DFT results

Crystal	Space group	System	Theory	Result
clinosafflorite (CoAs2)	-	(010) surface plane, 8.7-Å-thick slab	PBEsol	average nearest-neighbor distance ⟨dNN⟩ 2.267 Å; film thickness measured between the outermost atomic centers 7.524 Å; minimum distance between any two atoms 2.207 Å
Be3ZnO4	Amm2	(010) surface, 10.2 Å film	PBE	average nearest-neighbor distance ⟨dNN⟩ 1.628 Å; film thickness measured between the outermost atomic centers 9.066 Å; minimum distance between any two atoms 1.508 Å
(11-20) VTiCN surface	R3m	8.8-Å-thick slab	PBEsol	average nearest-neighbor distance ⟨dNN⟩ 1.986 Å; film thickness measured between the outermost atomic centers 7.469 Å; minimum distance between any two atoms 1.903 Å
(11-20) CoAg surface	P-6m2	8.0-Å-thick slab	PBEsol	average nearest-neighbor distance ⟨dNN⟩ 2.434 Å; film thickness measured between the outermost atomic centers 7.079 Å; minimum distance between any two atoms 2.213 Å
(11-20) CdHgZn2S4 surface	P3m1	7.9-Å-thick slab	PBEsol	average nearest-neighbor distance ⟨dNN⟩ 2.326 Å; film thickness measured between the outermost atomic centers 6.584 Å; minimum distance between any two atoms 2.239 Å
InS	P63/mmc	sheet, 2 layers thick	PBE+D3(BJ)	average nearest-neighbor distance ⟨dNN⟩ 2.529 Å; thickness d from the bottommost to the topmost atom 13.29 Å; mean layer spacing 8.106 Å
TaNbSb2	Imm2	(010) surface, 3.7 Å film	PBE	average nearest-neighbor distance ⟨dNN⟩ 2.745 Å; film thickness measured between the outermost atomic centers 5.583 Å; minimum distance between any two atoms 2.672 Å
Al4P3As	Cm	(010) surface, 3.9 Å film	r2SCAN	average nearest-neighbor distance ⟨dNN⟩ 2.297 Å; film thickness measured between the outermost atomic centers 2.617 Å; minimum distance between any two atoms 2.279 Å